formula & symmetry & system & functional & result \\
\hline
KTlO & C2/m & (001) slab, outermost layer K, subsurface O, from the bulk band edges & HSE06 & E$_{vac}$ − E$_{CBM}$ 1.02 eV \\
Ga$_2$Al$_2$As$_2$O$_9$ & Pbam & H at an interstitial site (H$_{i}$), in the growth regime where the defect forms most readily & r2SCAN with HSE06 band edges & defect formation energy at the valence band maximum (q = +1) -1.76 eV; defect formation energy at the valence band maximum (q = -1) 5.35 eV \\